Within HSE06 hybrid DFT, orthorhombic Mo$_{3}$Nb$_{2}$Ti (Cmm2) is found to have a B$_{0}$ of 207 GPa.
Within r2SCAN meta-GGA, rhombohedral Cd$_{5}$SSe$_{3}$Te (R3m) (uniaxial strain ε = +2.4% along [11$\bar{2}$0]) is found to have an average transverse strain of -0.862 %.
Within DFT (PBEsol), AlSiO3 (P-31m) is found to have a B$_{0}$ of 157 GPa.
monoclinic Hg$_{3}$MgS$_{2}$SeTe (Cm) was studied in r2SCAN meta-GGA, where its cell volume per atom equals 28.2 Å³/atom.